1. Ru2Al3 (I4/mmm), dissolved Au, rich limits set by the pure elements or spontaneous vacancies, ignoring other compounds: PBEsol on r2SCAN geometries (remark: the same calculation in r2SCAN missed its lab check; this route is in doubt) equilibrium activation energy Q for diffusion via Ru vacancies in the Ru-rich limit, measured from its lowest-energy site 5.57 eV, Q (V_Al mechanism, equilibrium, Ru-rich, from the most stable site) 3.22 eV, Q (V_Ru mechanism, equilibrium, Al-rich, from the most stable site) 3.89 eV, equilibrium activation energy Q for diffusion via Al vacancies in the Al-rich limit, measured from its lowest-energy site 7.13 eV
2. RuAl (Pm-3m), dissolved Rh, rich limits set by the pure elements or spontaneous vacancies, ignoring other compounds: optB86b-vdW on r2SCAN geometries (remark: the same calculation in r2SCAN missed its lab check) equilibrium activation energy Q for diffusion via Ru vacancies in the Ru-rich limit, measured from its lowest-energy site 3.83 eV, Q (V_Ru mechanism, equilibrium, Al-rich, from the most stable site) 2.57 eV
3. RuSi (Pm-3m), dissolved Sc, chemical potentials bounded by the elemental phases or spontaneous vacancy formation, competing compounds not considered: PBEsol on r2SCAN geometries (remark: the same calculation in r2SCAN missed its lab check; may not be converged with the cell's size; this route is in doubt) equilibrium activation energy Q for diffusion via Ru vacancies in the Ru-rich limit, measured from its lowest-energy site 7.86 eV, Q (V_Ru mechanism, equilibrium, Si-rich, from the most stable site) 5.10 eV